Computed values

We ran DFT (r2SCAN) on BaCuAs2 (Fmm2) and found that its ε2^inter(0.5 eV) is 21, its ε2^inter(0.75 eV) is 13, its ε2^inter(1 eV) is 10, its ε2^inter(1.25 eV) is 8.7, its ε2^inter(1.5 eV) is 7.7 and its ε2^inter(2 eV) is 3.8.
We ran r2SCAN+rVV10 on Y6TeSe5 (C2/m) and found that its ε2^inter(0.5 eV) is 42, its ε2^inter(0.75 eV) is 28, its ε2^inter(1 eV) is 29, its ε2^inter(1.25 eV) is 12, its ε2^inter(1.5 eV) is 6.7 and its ε2^inter(2 eV) is 3.4.
We ran DFT (r2SCAN) on Zr7Ni10 (Cmce) and found that its ε2^inter(0.5 eV) is 121, its ε2^inter(0.75 eV) is 65, its ε2^inter(1 eV) is 41, its ε2^inter(1.25 eV) is 31, its ε2^inter(1.5 eV) is 26 and its ε2^inter(2 eV) is 19.
When Y4Ni2Ga5 (P2/m) is calculated with DFT (r2SCAN), the ε2^inter(0.5 eV) is 85, the ε2^inter(0.75 eV) is 52, the ε2^inter(1 eV) is 36, the ε2^inter(1.25 eV) is 28, the ε2^inter(1.5 eV) is 23 and the ε2^inter(2 eV) is 14.